DFT results

When a neutral Cl vacancy (1-fold site) in LiCl$_2$ (P$\bar{1}$) (simulation box of 24 atoms) is calculated with evGW0@r2SCAN, the calculated electronic gap between occupied and empty levels is 4.758 eV.
We ran LDA on a neutral S vacancy (6-fold site) in ordered BiSbS$_{1.5}$Te$_{1.5}$ (C2/m) (simulation box of 30 atoms) and found that its calculated electronic gap between occupied and empty levels is 0.133 eV.
We ran DD-RSH-CAM on a Te-for-Br substitution in C$_2$NH$_8$Br (P2$_1$/m) (substituted fraction x = 1/4) and found that its calculated electronic gap between occupied and empty levels is 3.267 eV, its total magnetic moment per cell is 1 Bohr magnetons and its largest local spin magnetic moment μ$_{spin}$ is 0.604 Bohr magnetons.
We ran HSE06 on a neutral Se interstitial in ordered Zr$_{0.5}$Ti$_{0.5}$SiSe (P4mm) (simulation box of 48 atoms) and found that its calculated electronic gap between occupied and empty levels is 0.000 eV.
When a Ta-for-Mo substitution in wolframite-type nickel molybdate (P2/c) (substituted fraction x = 1/4) is calculated with AM05, the calculated electronic gap between occupied and empty levels is 0.000 eV.
We ran r2SCAN+D3(BJ)-ATM on a Zn-for-Ag substitution in Ag$_2$GeSTe$_2$ (Cm) (substituted fraction x = 1/12) and found that its calculated electronic gap between occupied and empty levels is 0.000 eV.
When a neutral Si vacancy (site 6 of 6) in Sn$_3$Si$_{11}$ (I$\bar{4}$m2) (simulation box of 28 atoms) is calculated with r2SCAN, the calculated electronic gap between occupied and empty levels is 0.000 eV.
When a Sb-for-S substitution in chalcopyrite copper gallium sulfide (I$\bar{4}$2d) (substituted fraction x = 1/16) is calculated with r2SCAN, the calculated electronic gap between occupied and empty levels is 0.000 eV.
We ran LDA on a Pb-for-Al substitution in AlWO$_4$ (C2/m) (substituted fraction x = 1/6) and found that its calculated electronic gap between occupied and empty levels is 0.068 eV.
We ran OFR2 on Si$_7$Ge$_3$Sn$_4$ (P1) and found that its calculated electronic gap between occupied and empty levels is 0.000 eV.
We ran LC-ωPBE on a neutral Mn-on-In antisite defect (site 1 of 2) in In$_2$MnS$_2$Se$_2$ (C2) (simulation box of 35 atoms) and found that its calculated electronic gap between occupied and empty levels is 3.748 eV, its total magnetic moment per cell is 29 Bohr magnetons and its largest local spin magnetic moment μ$_{spin}$ is 4.468 Bohr magnetons.
We ran DD-r2SCANH on Sn substituting for S in CuCNS (P63mc) (1 in 8) and found that its calculated electronic gap between occupied and empty levels is 0.000 eV.
When a neutral Te vacancy (site 2 of 7) in Zn$_2$Hg$_3$Cd$_2$Te$_7$ (Cm) (simulation box of 42 atoms) is calculated with HSE06, the calculated electronic gap between occupied and empty levels is 0.366 eV.
We ran AM05 on a neutral Te vacancy in ordered PbSe$_{0.5}$Te$_{0.5}$ (P4/nmm) (simulation box of 32 atoms) and found that its calculated electronic gap between occupied and empty levels is 0.000 eV.
When a Mo-for-Y substitution in M-type yttrium tantalate (substituted fraction x = 1/8) is calculated with PBEsol, the calculated electronic gap between occupied and empty levels is 1.125 eV.
We ran HSE06 on Bi8Te3 (C2/m) and found that its calculated electronic gap between occupied and empty levels is 0.091 eV.